## NbCoAl [Pnma]
r2SCAN meta-GGA results
calculated density: 6.73 g/cc
energy above the convex hull of competing phases: 214 meV per atom
cohesive energy of the solid: 5.15 eV per atom
electronic density of states at the Fermi level N(E_F): 0.77 per eV per atom

## K₂Sc₁₂Ge₃P₂S₁₀ [C2/m]
r2SCAN meta-GGA results
calculated density: 3.25 g/cc
energy above the convex hull of competing phases: 24 meV per atom
cohesive energy of the solid: 5.19 eV per atom
electronic density of states at the Fermi level N(E_F): 0.11 per eV per atom

## NaInTe₂ [I4/mcm]
r2SCAN meta-GGA results
calculated density: 5.13 g/cc
energy above the convex hull of competing phases: 7 meV per atom
cohesive energy of the solid: 2.75 eV per atom

## Ba₃NiO₅ [I4/mcm]
r2SCAN meta-GGA results
calculated density: 5.97 g/cc
energy above the convex hull of competing phases: 73 meV per atom
cohesive energy of the solid: 5.02 eV per atom
electronic density of states at the Fermi level N(E_F): 0.38 per eV per atom

## Ga₂₇As₂₅N₂ [P1]
r2SCAN meta-GGA results
calculated density: 5.37 g/cc
energy above the convex hull of competing phases: 58 meV per atom
cohesive energy of the solid: 3.34 eV per atom

## BiZr₂O₂ [I4/mmm]
r2SCAN meta-GGA results
calculated density: 8.63 g/cc
energy above the convex hull of competing phases: 67 meV per atom
cohesive energy of the solid: 6.24 eV per atom
electronic density of states at the Fermi level N(E_F): 0.30 per eV per atom

## CsLiPt₈Cd₂In₁₃ [P4̄m2]
r²SCAN+rVV10 results
calculated density: 10.39 g/cc
energy above the convex hull of competing phases: 16 meV per atom
cohesive energy of the solid: 4.07 eV per atom
electronic density of states at the Fermi level N(E_F): 0.35 per eV per atom

## Na3SbO [P-1]
r²SCAN+rVV10 results
calculated density: 2.92 g/cc
cohesive energy of the solid: 2.86 eV per atom

## Ba₄Lu₆O₁₃ [Iba2]
r2SCAN meta-GGA results
calculated density: 7.88 g/cc
energy above the convex hull of competing phases: 64 meV per atom
cohesive energy of the solid: 6.54 eV per atom

## Ba₂CeCdO₅ [Ima2]
r2SCAN meta-GGA results
calculated density: 6.07 g/cc
energy above the convex hull of competing phases: 35 meV per atom
cohesive energy of the solid: 5.37 eV per atom

## Y4ScN4F2 [P-3m1]
r²SCAN+rVV10 results
calculated density: 5.45 g/cc
energy above the convex hull of competing phases: 42 meV per atom
cohesive energy of the solid: 6.45 eV per atom
electronic density of states at the Fermi level N(E_F): 0.13 per eV per atom

## TiNi₄Cd [F4̄3m]
r2SCAN meta-GGA results
calculated density: 8.71 g/cc
energy above the convex hull of competing phases: 88 meV per atom
cohesive energy of the solid: 4.29 eV per atom
electronic density of states at the Fermi level N(E_F): 0.68 per eV per atom

## FeCo3C2 [Pm]
r2SCAN meta-GGA results
calculated density: 7.71 g/cc
energy above the convex hull of competing phases: 319 meV per atom
cohesive energy of the solid: 5.43 eV per atom
electronic density of states at the Fermi level N(E_F): 0.58 per eV per atom

## Cr₃Si₅B [Cmcm]
r2SCAN meta-GGA results
calculated density: 5.17 g/cc
energy above the convex hull of competing phases: 37 meV per atom
cohesive energy of the solid: 4.69 eV per atom
electronic density of states at the Fermi level N(E_F): 0.11 per eV per atom

## K2GeF6 [P-3m1]
r²SCAN+rVV10 results
calculated density: 3.61 g/cc
energy above the convex hull of competing phases: -72 meV per atom
cohesive energy of the solid: 4.30 eV per atom
experimental value: density 3.32 g/cm³

## InAl3N4 [I-42m]
r2SCAN meta-GGA results
calculated density: 4.53 g/cc
energy above the convex hull of competing phases: 54 meV per atom
cohesive energy of the solid: 5.24 eV per atom